Calculated properties

compound  system  method  remark  WF [eV]
Re2S2SeTe  two-dimensional crystal, lattice fixed to that of W2S2SeTe  WC+SOC  doubtful  4.77
copper(II) chloride  two-dimensional crystal  DFT-r2SCAN  -  6.62
NpSO5  sheet, +3.6% biaxial strain in its plane  DFT-PBEsol  doubtful  6.49
Au3Ga3Se4Te2  two-dimensional crystal  PBEsol+D3(BJ)  doubtful  5.14
In2Sb2STe5  two-dimensional crystal, lattice fixed to that of Bi2Sb2STe5  DFT-PBEsol  doubtful  5.01
GeScGaTe4  two-dimensional crystal  DFT-r2SCAN  doubtful  5.74
ZrSnTeS3  two-dimensional crystal  DFT-HSE06  doubtful  5.66
WMo2ReS8  sheet, +2% uniaxial strain along a shortest lattice vector, other dimensions held  DFT-r2SCAN  -  4.33